At the r2SCAN+D3(BJ)-ATM level, Bi substituting for P (site 3 of 3) in In4P2AsSb (space group Pmm2) (1 in 8) shows a computed energy separation between the highest filled and lowest empty states of 0.000 eV.
At the PET-OMat-S (machine-learned potential) level, Ca₃FeN₃ (space group Cmcm) shows an isotropic shear modulus μ (Hill approximation) of 46.55 GPa, a VRH Young's modulus of 117.6 GPa, a Poisson's ratio (Voigt–Reuss–Hill average) of 0.263, a polycrystalline longitudinal elastic wave velocity vl of 6.561 km/s, a transverse sound velocity vt of the polycrystalline aggregate of 3.722 km/s and a Debye temperature ΘD from the average sound velocity of 495.3 K.
According to r²SCAN, Va_Zn⁰ (site 1 of 3) in Ca₂Zn₄InGa₃ (space group P-4m2) (30-atom cell, μi = μi(pure element)) has a formation energy of 1.4 eV.
According to HSE, the (110) surface of SrAg2Al2 (space group P4/nmm) (4.4 Å film) (remark: doubtful) has an electronic DOS in a window of about ±0.2 eV centered on the Fermi energy of 0.358 states/eV per atom.
According to r2SCAN+rVV10, a neutral Nb vacancy in NbWTe4 (space group P-3m1) (48-atom cell) (remark: doubtful: the cells may differ in a second way, such as a distortion that only some of them made, so their differences needn't come from the stated change) has a max. displacement of host atoms of 0.106 Å.
At the BEEF-vdW level, a Ca₃La₂(11-20) slab (space group R-3m) (7.5 Å thick layer) shows a vacuum work function of 2.9 eV.
At the DD-r2SCANH level, LaCoN₃ (space group P-1) shows a computed widest DOS gap near the Fermi level EF of 1.176 eV and a computed energy separation between the highest filled and lowest empty states of 1.176 eV.
According to HSE, a CsSnS₃(110) slab (space group P-1) (10.8 Å thick layer) has an E_vac − E_CBM of 2.8 eV.
According to LDA, TiNiCu₄Al₂ (space group Pmmm) (biaxial ε∥ = +1% on (010) ≡ {100}_tet) has an electronic DOS in a window of about ±0.4 eV centered on the Fermi energy of 0.567 states/eV per atom.
According to r²SCAN, In₄Ga₃As₇ (space group Cm) has a computed widest DOS gap near the Fermi level EF of 0.271 eV and a computed energy separation between the highest filled and lowest empty states of 0.271 eV.
According to HSE, a slab cut parallel to the (10-10) plane of Y₂Pt₄InAl (thickness: approx. 8 Å) has a computed energy gap of 0.0 eV.
According to HSE, LaMoO₄ (space group I4₁/amd) has a magnetic moment of 0.2 Bohr magnetons per atom.
According to HSE, Sb_S (next to 1 Cu and 3 Ti) in Cu₂Ti₃CrS₈ (space group R-3m) (substitution level 1/16) (remark: not the ground state) has a substitution energy of 2.6 eV.
According to r2SCAN+rVV10, Sn_Mn in MnNiF₆ (space group R-3) (substitution level 1/4) has a substitution energy of 0.0 eV.
At the BEEF-vdW level, Sn_Ga in Zr₄GaC₂P (space group P-6m2) (substitution level 1/4) shows a substitution energy of -0.4 eV.
According to r²SCAN, P substituting for O (3-fold site) in La2PbSnO6 (space group R3) (1 in 24) has a computed widest DOS gap near the Fermi level EF of 1.998 eV and a computed energy separation between the highest filled and lowest empty states of 0.680 eV.
At the r2SCAN+SOC level, an YbRu₂Ge₂(100) slab (space group I4/mmm) (4.2 Å thick layer) (remark: doubtful: it includes the strain energy of another functional's geometry) shows a surface formation energy of 1.9 J/m^2.
At the r²SCAN level, an AgCuIn₂Se₄(100) slab (space group I-42m) (14.8 Å thick layer) shows a surface formation energy of 0.8 J/m^2.
According to r2SCAN+SOC, Ta_Nb in NbAu₂ (space group P6/mmm) (substitution level 1/9) has an electronic DOS in a window of about ±0.4 eV centered on the Fermi energy of 0.346 states/eV per atom.
According to MACE-MPA-0 (machine-learned potential), Pd₁₀Pb₂BiSb (space group I4/mmm) has an isotropic shear modulus μ (Hill approximation) of 30.17 GPa, a VRH Young's modulus of 83.02 GPa, a max. Γ phonon freq. (computed cell) of 190.7 cm^-1, an excess enthalpy over a mechanical mixture of P4/mmm Pd₅PbSb and P4/mmm Pd₅PbBi of 6.474 meV/atom, a Poisson's ratio (Voigt–Reuss–Hill average) of 0.376 and a polycrystalline longitudinal elastic wave velocity vl of 3.639 km/s.
At the HSE level, Ta₂V₃W (space group R-3m) shows a computed energy gap of 0.0 eV.
At the r2SCAN+rVV10 level, Va_Ag⁰ in Co₂AuAgSn₄ (space group P2/m) (32-atom cell, μi = μi(pure element)) (remark: doubtful: it includes the strain energy of another functional's geometry) shows a formation energy of 1.0 eV.
At the HSE level, Inᵢ⁰ in Mg₉In₂Sn (space group P4/mmm) (periodic cell with 24 atoms) shows an electronic DOS in a window of about ±0.4 eV centered on the Fermi energy of 0.339 states/eV per atom.
At the r2SCAN+rVV10 level, Cl_O (site 1 of 3) in a sheet of SnI₂O₆F₂ (substitution level 1/18) shows a total spin moment ms of the cell of 1 Bohr magnetons and a largest local spin magnetic moment μ_spin of 0.156 Bohr magnetons.
According to rev-vdW-DF2, a Tl₂HgSe₂(010) slab (space group Pbam) (11.4 Å thick layer) has an ionisation energy of 5.1 eV.
At the GGA-PBEsol level, Bi substituting for Sn in Ta3Sn (space group Pm-3n) (25% Bi) shows an electronic DOS in a window of about ±0.4 eV centered on the Fermi energy of 0.912 states/eV per atom.
At the r²SCAN level, Y3RhGe3 (space group P-1) shows an electronic DOS in a window of about ±0.4 eV centered on the Fermi energy of 0.511 states/eV per atom.
According to r²SCAN, a Ti₃MoGa₂(100) slab (space group Cmmm) (6.4 Å thick layer) has an average nearest-neighbour interatomic distance of 2.704 Å, a z_max − z_min of the slab's atomic positions of 4.437 Å and a min. internuclear distance of 2.668 Å.
According to r2SCAN+rVV10, Sr₂MnTeO₆ (space group I4/m) (remark: not the ground state) has an electron band mass of 0.42 mₑ.
According to PBEsol+DMFT, P_Se (site 2 of 2) in V₂CrS₄Se₂ (space group P3m1) (substitution level 1/8) has a largest paramagnetic-state d-shell local moment at long times of 0.518 Bohr magnetons and a largest instantaneous d-electron local moment of 2.122 Bohr magnetons.
According to HSE, Ta_W⁰ (site 2 of 2) in Ti₂TaW₃N₆ (space group Pmm2) (24-atom cell, μi = μi(pure element)) (remark: doubtful: it includes the strain energy of another functional's geometry) has a formation energy of -2.2 eV.
According to GGA-PBEsol, NaBTiO₄ (space group I-4) has an elastic constant C33 of 108.2 GPa, an elastic constant C44 of 26.50 GPa, a Poisson's ratio (Voigt–Reuss–Hill average) of 0.265, a polycrystalline longitudinal elastic wave velocity vl of 6.214 km/s, a transverse sound velocity vt of the polycrystalline aggregate of 3.512 km/s and a Debye temperature ΘD from the average sound velocity of 498.5 K.